Calculated properties

HSE predicts that CaH6IrNa [F-43m, No. 216] (remark: without LO-TO splitting) has a highest optical phonon frequency at Γ of 2097 1/cm.
HSE predicts that HfTaSi2 [P4/mmm] has a calculated energy gap of 0.00 eV.
r²SCAN gives CsCl-type CoGa (-1% uniaxial strain along [001]) a D_calc of 9.309 g/cm³, a nearest-neighbor distance averaged over all atoms of 2.461 Å, a shortest Ga–neighbor distance in the first coordination shell of 2.461 Å, a d_max from Ga to its first coordination shell of 2.461 Å and an average strain perpendicular to the loading direction of 0.381 %.
optPBE-vdW gives In3AlP2As2 [Amm2] a calculated direct gap Eg,dir of 0.247 eV.
DD-RSH-CAM predicts that CGaOY [R-3m, No. 166] has a calculated energy gap of 1.71 eV.
LDA gives C2GaNiW4 [P-6m2, No. 187] a cell volume per atom of 12.6 Å³/atom.
r2SCAN+rVV10 predicts that Sr3Sn2O7 [Cmmm] has a conduction-band effective mass of 0.30 m_e.
optB88-vdW gives Ga2In2S3Se [R3m, No. 160] (+1% biaxial strain in the (0001) plane) an E_strained − E_unstrained of 1.500 meV per atom and a mean in-plane normal stress in the tension-positive convention of 0.890 GPa.
optPBE-vdW gives ordered Ti4Zn0.5Cd0.5 [Cmmm, No. 65] a cell volume per atom of 17.3 Å³/atom.
GGA-PBEsol predicts that HfCoP [P-6m2] has a D(E) averaged from about 0.2 eV below to about 0.2 eV above EF of 0.569 states/eV per atom, a mean carrier speed at the Fermi energy of 3.849 10⁵ m/s, a G_VRH of 87.24 GPa, an aggregate Young's modulus Y (VRH) of 228.7 GPa, a C11 of 361.2 GPa and a C12 of 198.2 GPa.
HSE gives Nb3W2 [R-3m, No. 166] a frequency of the lowest Γ-point optical mode (negative values denote imaginary frequencies) of 147.2 1/cm.
PET-OMAD-S (machine-learned potential) gives AsB2In3Sb4 [R3m, No. 160] (remark: doubtful: the cell isn't fully relaxed) a C44 of 2.36 GPa, a ν_VRH of 0.416, a Vickers hardness HV from an empirical formula of 1.488 GPa, a longitudinal sound velocity vl (polycrystalline) of 3.406 km s⁻¹, an isotropic aggregate VS of 1.290 km s⁻¹ and a θD from elastic constants of 147.0 K.
LDA predicts that HNaS [I4/m, No. 87] (+1.2% biaxial strain in the (001) plane) has an E_strained − E_unstrained of 1.079 meV per atom and a mean in-plane normal stress in the tension-positive convention of 0.776 GPa.
PET-OMat-S (machine-learned potential) gives kesterite Ag2S4SiZn (-0.8% uniaxial strain along [110]) a frequency of the lowest Γ-point optical mode (negative values denote imaginary frequencies) of 33.26 1/cm.
HSE gives NbNi2TiZn2 [P-3m1, No. 164] a frequency of the lowest Γ-point optical mode (negative values denote imaginary frequencies) of 99.30 1/cm.
RS-DDH gives Ag2Ba2S2SeTe3Y2 [Cm, No. 8] a calculated energy gap of 1.50 eV.
GGA-PBEsol predicts that MgCdPd3Si [R3m] has a D(E) averaged from about 0.2 eV below to about 0.2 eV above EF of 0.209 states/eV per atom, a G_VRH of 59.22 GPa, an aggregate Young's modulus Y (VRH) of 155.9 GPa, a C11 of 222.2 GPa, a C12 of 95.89 GPa and a C13 of 92.39 GPa.
r²SCAN gives GaTaW2 [P4/mmm, No. 123] a cell volume per atom of 16.1 Å³/atom.
r²SCAN gives Ga4HgP4Te [R3m, No. 160] (-3.6% biaxial strain in the (0001) plane, other dimensions held) a nearest-neighbor distance averaged over all atoms of 2.359 Å, a shortest Ga–neighbor distance in the first coordination shell of 2.324 Å and a d_max from Ga to its first coordination shell of 2.579 Å.
N12-SX gives Ag3Al [P-6m2, No. 187] a D(E) averaged from about 0.2 eV below to about 0.2 eV above EF of 0.146 states/eV per atom.
r²SCAN predicts that AuBa [P6_3/mmc, No. 194] has a D(E) averaged from about 0.2 eV below to about 0.2 eV above EF of 0.613 states/eV per atom and a mean carrier speed at the Fermi energy of 4.303 10⁵ m/s.
OFR2 gives CrV4 [I4/m, No. 87] a D(E) averaged from about 0.2 eV below to about 0.2 eV above EF of 1.395 states/eV per atom.
PET-OMat-S (machine-learned potential) predicts that AgRh2Sc [P4/mmm, No. 123] has a K0 of 142 GPa.
LAK gives AlFeNiTi [F-43m, No. 216] (+1.5% biaxial strain in the (001) plane) a total magnetic moment per atom of 0.25 Bohr magnetons per atom.